Calculated properties

crystal & space group & system & theory & remark & defect formation energy [eV] \\
\hline
orthorhombic NbSn$_5$ & #51 & neutral $\mathrm{O_{i}}$, 24-atom cell, Sn-rich & SCAN & doubtful: it includes the strain energy of another functional's geometry & -2.00 \\
monoclinic Rb$_2$Ti$_6$O$_{13}$ & #12 & neutral $\mathrm{V_{O}}$ (site 6 of 7), 42-atom cell, from the pure elements & r2SCAN+D3(BJ) & doubtful: it includes the strain energy of another functional's geometry & 5.83 \\
rhombohedral GeSiC$_2$ & #160 & neutral $\mathrm{V_{Ge}}$, 28-atom cell, from the pure elements & rev-vdW-DF2 & - & 4.22 \\
La6RhP2S3 & C2/m & neutral S vacancy (site 2 of 2), 36-atom cell, from the pure elements & DFT (PBEsol) & - & 4.87 \\